First-principles data

crystal; symmetry; case; functional; remark; result
BaMgSi; #129; relaxed using the r2SCAN functional; LAK; its Fermi surface is small, so slight doping could change this greatly; "areal ballistic conductance for transport normal to the (001) plane 0.0280 ×10¹⁵ S/m²; areal ballistic conductance for transport normal to the (100) plane 0.0474 ×10¹⁵ S/m²; areal ballistic conductance for transport normal to the (110) plane 0.0447 ×10¹⁵ S/m²; areal ballistic conductance for transport normal to the (101) plane 0.0427 ×10¹⁵ S/m²; areal ballistic conductance for transport normal to the (111) plane 0.0432 ×10¹⁵ S/m²"
L21 Ni2ZnGe; -; relaxed using the r2SCAN functional; r2SCAN; -; "areal ballistic conductance for transport normal to the (001) plane 1.06 ×10¹⁵ S/m²; areal ballistic conductance for transport normal to the (110) plane 1.04 ×10¹⁵ S/m²; areal ballistic conductance for transport normal to the (111) plane 1.05 ×10¹⁵ S/m²"
CaRh6As4; #187; relaxed using the r2SCAN functional; r2SCAN; -; "areal ballistic conductance for transport normal to the (0001) plane 0.404 ×10¹⁵ S/m²; areal ballistic conductance for transport normal to the (10-10) plane 0.387 ×10¹⁵ S/m²; areal ballistic conductance for transport normal to the (11-20) plane 0.396 ×10¹⁵ S/m²; areal ballistic conductance for transport normal to the (10-11) plane 0.392 ×10¹⁵ S/m²"
SrZn2; #74; relaxed using the r2SCAN functional, a the shortest axis and b the longest; HSE06; -; "areal ballistic conductance for transport normal to the (001) plane 0.391 ×10¹⁵ S/m²; areal ballistic conductance for transport normal to the (100) plane 0.392 ×10¹⁵ S/m²; areal ballistic conductance for transport normal to the (010) plane 0.396 ×10¹⁵ S/m²; areal ballistic conductance for transport normal to the (110) plane 0.390 ×10¹⁵ S/m²; areal ballistic conductance for transport normal to the (101) plane 0.396 ×10¹⁵ S/m²; areal ballistic conductance for transport normal to the (011) plane 0.391 ×10¹⁵ S/m²"
KAu4Sn6; Fddd; r2SCAN structure, axes a < b < c; PBEsol; -; areal ballistic conductance for transport normal to the (111) plane 0.320 ×10¹⁵ S/m²
HfPtAl; P-62c; r2SCAN structure; HSE06; -; "areal ballistic conductance for transport normal to the (0001) plane 0.316 ×10¹⁵ S/m²; areal ballistic conductance for transport normal to the (10-10) plane 0.157 ×10¹⁵ S/m²; areal ballistic conductance for transport normal to the (11-20) plane 0.159 ×10¹⁵ S/m²; areal ballistic conductance for transport normal to the (10-11) plane 0.248 ×10¹⁵ S/m²"
Li5Ni3N3; #189; relaxed using the r2SCAN functional; r2SCAN; -; "areal ballistic conductance for transport normal to the (0001) plane 1.28 ×10¹⁵ S/m²; areal ballistic conductance for transport normal to the (10-10) plane 0.117 ×10¹⁵ S/m²; areal ballistic conductance for transport normal to the (11-20) plane 0.122 ×10¹⁵ S/m²; areal ballistic conductance for transport normal to the (10-11) plane 1.09 ×10¹⁵ S/m²"
α-CaGe2; -; relaxed using the r2SCAN functional; HSE06; -; "areal ballistic conductance for transport normal to the (0001) plane 0.0571 ×10¹⁵ S/m²; areal ballistic conductance for transport normal to the (10-10) plane 0.0665 ×10¹⁵ S/m²; areal ballistic conductance for transport normal to the (11-20) plane 0.0661 ×10¹⁵ S/m²; areal ballistic conductance for transport normal to the (10-11) plane 0.0669 ×10¹⁵ S/m²"
A15 Nb3Al; -; relaxed using the r2SCAN functional; HSE06; the lattice has imaginary phonons at 295 K in one or more functionals; "areal ballistic conductance for transport normal to the (001) plane 0.931 ×10¹⁵ S/m²; areal ballistic conductance for transport normal to the (110) plane 1.00 ×10¹⁵ S/m²; areal ballistic conductance for transport normal to the (111) plane 1.03 ×10¹⁵ S/m²"
Ca3Pd; #62; after r2SCAN structural relaxation, unit cell with c < a < b; HSE06; -; areal ballistic conductance for transport normal to the (111) plane 0.303 ×10¹⁵ S/m²
AuCu3-type MgPd3; -; relaxed using the r2SCAN functional; r2SCAN; -; "areal ballistic conductance for transport normal to the (001) plane 0.875 ×10¹⁵ S/m²; areal ballistic conductance for transport normal to the (110) plane 0.922 ×10¹⁵ S/m²; areal ballistic conductance for transport normal to the (111) plane 0.929 ×10¹⁵ S/m²"
gamma-MoC; #187; relaxed using the r2SCAN functional; r2SCAN+SOC; -; "areal ballistic conductance for transport normal to the (0001) plane 0.336 ×10¹⁵ S/m²; areal ballistic conductance for transport normal to the (10-10) plane 0.435 ×10¹⁵ S/m²; areal ballistic conductance for transport normal to the (11-20) plane 0.438 ×10¹⁵ S/m²; areal ballistic conductance for transport normal to the (10-11) plane 0.439 ×10¹⁵ S/m²"
Na3Cu4S4; #55; after r2SCAN structural relaxation, unit cell with c < a < b; HSE06; -; areal ballistic conductance for transport normal to the (111) plane 0.266 ×10¹⁵ S/m²
Pd5HgP; #123; relaxed using the r2SCAN functional; PBEsol; -; "areal ballistic conductance for transport normal to the (001) plane 0.570 ×10¹⁵ S/m²; areal ballistic conductance for transport normal to the (100) plane 0.502 ×10¹⁵ S/m²; areal ballistic conductance for transport normal to the (110) plane 0.541 ×10¹⁵ S/m²; areal ballistic conductance for transport normal to the (101) plane 0.535 ×10¹⁵ S/m²; areal ballistic conductance for transport normal to the (111) plane 0.540 ×10¹⁵ S/m²"
ScPtGa; #62; crystal structure from r2SCAN, cell edges b, a, c in order of increasing length; r2SCAN+SOC; -; "areal ballistic conductance for transport normal to the (001) plane 0.333 ×10¹⁵ S/m²; areal ballistic conductance for transport normal to the (100) plane 0.607 ×10¹⁵ S/m²; areal ballistic conductance for transport normal to the (010) plane 0.499 ×10¹⁵ S/m²; areal ballistic conductance for transport normal to the (110) plane 0.571 ×10¹⁵ S/m²; areal ballistic conductance for transport normal to the (101) plane 0.553 ×10¹⁵ S/m²; areal ballistic conductance for transport normal to the (011) plane 0.464 ×10¹⁵ S/m²"
Li7Ge2; #65; after r2SCAN structural relaxation, unit cell with c < a < b; r2SCAN; -; "areal ballistic conductance for transport normal to the (001) plane 0.221 ×10¹⁵ S/m²; areal ballistic conductance for transport normal to the (100) plane 0.129 ×10¹⁵ S/m²; areal ballistic conductance for transport normal to the (010) plane 0.0643 ×10¹⁵ S/m²; areal ballistic conductance for transport normal to the (110) plane 0.112 ×10¹⁵ S/m²; areal ballistic conductance for transport normal to the (101) plane 0.211 ×10¹⁵ S/m²; areal ballistic conductance for transport normal to the (011) plane 0.214 ×10¹⁵ S/m²"
Al5W; #182; relaxed using the r2SCAN functional; LAK; -; "areal ballistic conductance for transport normal to the (0001) plane 0.284 ×10¹⁵ S/m²; areal ballistic conductance for transport normal to the (10-10) plane 0.324 ×10¹⁵ S/m²; areal ballistic conductance for transport normal to the (11-20) plane 0.331 ×10¹⁵ S/m²; areal ballistic conductance for transport normal to the (10-11) plane 0.311 ×10¹⁵ S/m²"
L12 Pd3Sn; #221; relaxed using the r2SCAN functional; LAK; -; "areal ballistic conductance for transport normal to the (001) plane 0.209 ×10¹⁵ S/m²; areal ballistic conductance for transport normal to the (110) plane 0.208 ×10¹⁵ S/m²; areal ballistic conductance for transport normal to the (111) plane 0.199 ×10¹⁵ S/m²"
Ti6Ge5; Ibam; r2SCAN structure, axes c < a < b; r2SCAN; -; areal ballistic conductance for transport normal to the (111) plane 0.405 ×10¹⁵ S/m²
alpha-NbPd3; -; -; HSE06; not checked against measurements; "areal ballistic conductance for transport normal to the (001) plane 0.403 ×10¹⁵ S/m²; areal ballistic conductance for transport normal to the (100) plane 0.537 ×10¹⁵ S/m²; areal ballistic conductance for transport normal to the (110) plane 0.583 ×10¹⁵ S/m²; areal ballistic conductance for transport normal to the (101) plane 0.513 ×10¹⁵ S/m²; areal ballistic conductance for transport normal to the (111) plane 0.564 ×10¹⁵ S/m²; average Sharvin conductance per unit area over all plane orientations 0.510 ×10¹⁵ S/m²"
La3Ru8B6; Fmmm; r2SCAN structure, axes a < b < c; PBEsol; -; areal ballistic conductance for transport normal to the (111) plane 0.563 ×10¹⁵ S/m²
Zr2SbP; #194; relaxed using the r2SCAN functional; r2SCAN; -; "areal ballistic conductance for transport normal to the (0001) plane 0.165 ×10¹⁵ S/m²; areal ballistic conductance for transport normal to the (10-10) plane 0.204 ×10¹⁵ S/m²; areal ballistic conductance for transport normal to the (11-20) plane 0.208 ×10¹⁵ S/m²; areal ballistic conductance for transport normal to the (10-11) plane 0.204 ×10¹⁵ S/m²"
Li2RhAl; #216; -; RPBE; not checked against measurements; "areal ballistic conductance for transport normal to the (001) plane 0.779 ×10¹⁵ S/m²; areal ballistic conductance for transport normal to the (110) plane 0.734 ×10¹⁵ S/m²; areal ballistic conductance for transport normal to the (111) plane 0.741 ×10¹⁵ S/m²; average Sharvin conductance per unit area over all plane orientations 0.754 ×10¹⁵ S/m²"
L21 ScAu2In; -; relaxed using the r2SCAN functional; r2SCAN+SOC; -; "areal ballistic conductance for transport normal to the (001) plane 0.624 ×10¹⁵ S/m²; areal ballistic conductance for transport normal to the (110) plane 0.639 ×10¹⁵ S/m²; areal ballistic conductance for transport normal to the (111) plane 0.676 ×10¹⁵ S/m²"